According to BLYP, intermetallic Ru<sub>3</sub>NiAl<sub>4</sub> (space group Pmmm, orthorhombic) (remark: doubtful: it includes the strain energy of another functional's geometry) has a formation energy of -0.68 eV atom⁻¹.

At the optB88-vdW level, intermetallic NbPt<sub>3</sub> (space group I4/mmm, tetragonal) shows a formation energy of -0.66 eV atom⁻¹.

At the r2SCAN-L level, BaMgAg2Al2 (space group P-3m1) shows a formation energy of -0.22 eV atom⁻¹.

At the RPA@r2SCAN level, Li7TaO6 (space group R3) shows a formation energy of -2.39 eV atom⁻¹.

According to MACE-MPA-0+D3(BJ) (machine-learned potential), In<sub>2</sub>Ga<sub>2</sub>AlAs<sub>3</sub>P<sub>2</sub> (space group Cm, monoclinic) has a formation energy of -0.30 eV atom⁻¹.

At the RPA@r2SCAN level, intermetallic MgPd<sub>2</sub>Sn (space group Fm-3m, cubic) shows a formation energy of -0.73 eV atom⁻¹.

According to r2SCAN meta-GGA, Mg<sub>2</sub>CdZnTe<sub>4</sub> (magnesium cadmium zinc telluride) (space group I-42m, tetragonal) has a formation energy of -0.80 eV atom⁻¹.

At the DFT-LDA level, ordered Ge<sub>0.75</sub>Si<sub>0.25</sub> (space group Pmma, orthorhombic) shows a formation energy of 0.02 eV atom⁻¹.

According to TM, Ti<sub>2</sub>IrSi<sub>5</sub> (titanium iridium silicide) (space group C222, orthorhombic) has a formation energy of -0.66 eV atom⁻¹.

At the GGA-PBEsol level, MgZn<sub>2</sub>In<sub>2</sub>O<sub>6</sub> (magnesium zinc indium oxide) (space group R3m, rhombohedral) shows a formation energy of -1.69 eV atom⁻¹.

At the GGA-PBEsol level, Ti<sub>2</sub>CAs (space group R3m, rhombohedral) shows a formation energy of -0.94 eV atom⁻¹.

At the r2SCAN meta-GGA level, NaIrS2 (space group P63/mmc) shows a formation energy of -0.83 eV atom⁻¹.

According to GGA-PBEsol, BaCaCdP<sub>2</sub> (barium calcium cadmium phosphide) (space group Cmc2<sub>1</sub>, orthorhombic) has a formation energy of -0.98 eV atom⁻¹.

According to RPA@r2SCAN, Ba<sub>2</sub>ScBiO<sub>6</sub> (barium scandium bismuth oxide) (space group Fm-3m, cubic) has a formation energy of -2.70 eV atom⁻¹.

At the GGA-PBEsol level, DyMn2O6 (space group P-31m) shows a formation energy of -2.23 eV atom⁻¹.

According to SCAN, intermetallic PtAu<sub>2</sub> (space group I4/mmm, tetragonal) has a formation energy of 0.05 eV atom⁻¹.

At the r2SCAN meta-GGA level, Pd<sub>2</sub>Cl<sub>5</sub>F<sub>3</sub> (space group Cm, monoclinic) shows a formation energy of -0.77 eV atom⁻¹.

At the MACE-MPA-0 (machine-learned potential) level, Cs<sub>2</sub>LuAgBr<sub>6</sub> (cesium lutetium silver bromide) (space group Fm-3m, cubic) shows a formation energy of -1.74 eV atom⁻¹.

According to PBEsol+SOC, ZrAl2Si (space group I-4m2) has a formation energy of -0.51 eV atom⁻¹.

At the r2SCAN+rVV10 level, ScSbO4 (space group P21/c) (remark: doubtful: it includes the strain energy of another functional's geometry) shows a formation energy of -2.68 eV atom⁻¹.

According to MS-PBEl, NaSrInF<sub>6</sub> (sodium strontium indium fluoride) (space group P312, trigonal) has a formation energy of -2.98 eV atom⁻¹.

According to DFT-LDA, intermetallic W<sub>2</sub>NiAl<sub>3</sub> (space group R-3m, rhombohedral) has a formation energy of -0.28 eV atom⁻¹.

According to r2SCAN meta-GGA, CdHg2Be2Te5 (space group R3m) has a formation energy of -0.29 eV atom⁻¹.

According to r2SCAN meta-GGA, Ba<sub>3</sub>In<sub>2</sub>As<sub>3</sub>P (space group C2, monoclinic) has a formation energy of -1.08 eV atom⁻¹.